K₃Li₂PdF₉ [#164] by r²SCAN + spin-orbit coupling => r2SCAN gap with the coupling 1.97 eV
CsLaSeS [#160] by r²SCAN + spin-orbit coupling => r2SCAN gap with the coupling 2.50 eV
RbCdPO₄ [#11] by r²SCAN + spin-orbit coupling => r2SCAN gap with the coupling 3.74 eV
Sr3CaPa2N6 [C2/m] by r²SCAN + spin-orbit coupling => r2SCAN gap with the coupling 1.07 eV
Sr₂CaTe₃ [#71] by r²SCAN + spin-orbit coupling => r2SCAN gap with the coupling 1.78 eV
Li₂Mg₃F₈ [#64] by r²SCAN + spin-orbit coupling => r2SCAN gap with the coupling 7.93 eV
NaSn(CO₃)(PO₄) [#11] by r²SCAN + spin-orbit coupling => r2SCAN gap with the coupling 4.21 eV
KAgMgCl₆ [#5] by r²SCAN + spin-orbit coupling => r2SCAN gap with the coupling 0.54 eV
BeF₂ [#180] by r²SCAN + spin-orbit coupling => r2SCAN gap with the coupling 8.96 eV
SrMg3(CO3)4 [R32] by r²SCAN + spin-orbit coupling => r2SCAN gap with the coupling 5.62 eV
RbTl(HF₂)₂ [#97] by r²SCAN + spin-orbit coupling => r2SCAN gap with the coupling 4.95 eV
C₁₇H₁₆N₂ [#2] by r²SCAN + spin-orbit coupling => r2SCAN gap with the coupling 2.63 eV
K₂NaIrCl₆ [#87] by r²SCAN + spin-orbit coupling => r2SCAN gap with the coupling 1.96 eV
Ag2HgGeTeS3 [Cm] by r²SCAN + spin-orbit coupling => r2SCAN gap with the coupling 0.26 eV
Li₃AlSb₂ [#72] by r²SCAN + spin-orbit coupling => r2SCAN gap with the coupling 0.27 eV
Ag₂CuBr₃ [#156] by r²SCAN + spin-orbit coupling => r2SCAN gap with the coupling 0.71 eV
C₁₀H₁₂Br₄O [#4] by r²SCAN + spin-orbit coupling => r2SCAN gap with the coupling 3.48 eV
C4H7N9 [P21/c] by r²SCAN + spin-orbit coupling => r2SCAN gap with the coupling 3.68 eV
CdGa2Te2Se2 [C2] by r²SCAN + spin-orbit coupling => r2SCAN gap with the coupling 1.44 eV
Rb₂CdCr₂O₈·2H₂O [#2] by r²SCAN + spin-orbit coupling => r2SCAN gap with the coupling 3.00 eV
Mg2ZnSe2S [Cmc21] by r²SCAN + spin-orbit coupling => r2SCAN gap with the coupling 3.06 eV
schafarzikite-type ZnSb₂O₄ by r²SCAN + spin-orbit coupling => r2SCAN gap with the coupling 3.02 eV
C₈H₈CuN₄NaO₂Se₄ [#14] by r²SCAN + spin-orbit coupling => r2SCAN gap with the coupling 0.65 eV
FeP4 [P21/c] by r²SCAN + spin-orbit coupling => r2SCAN gap with the coupling 0.59 eV; vs measured: FeP4 (monoclinic, P21/c): band gap 0.32 eV (300 K, thermal gap, twice the resistivity activation energy, resistivity vs temperature)